First-principles data

Tb2Sn2O7 (Fd-3m) | DFT-r2SCAN | high-frequency dielectric constant ε$_{∞}$ (r2SCAN) 4.05
Li4 O10 V5 (P1, #1) | r²SCAN+U | magnetic moment per atom 0.05 μB/atom
ScIn2S4 (Imma) | r²SCAN+rVV10 | magnetic moment per atom 0.00 μB/atom
Bi6SeO12 (R-3) | DFT-HSE06 | computed bandgap energy 2.97 eV